First-principles data

1. amorphous InGaZnO4 cooled from the melt at 270 K/ps, Zn atom (bonded to 5 O; to 4 O without the defect; 3.49 Å from the defect) at an O vacancy holding one H (charge -1; as H on metal; the missing O was bonded to 1 In and 2 Ga; nearest metals Ga at 1.7 Å, Ga at 1.8 Å, In at 2.5 Å, Ga at 3.4 Å and Zn at 3.4 Å): LAK on r2SCAN geometries (remark: such values missed their lab check; a learned potential made the glass; metals trap two of the electrons, and in HSE06 such forms are almost never as stable as charge +1; includes a lasting rearrangement of the glass) QCC C_Q for Zn-67 20.4 MHz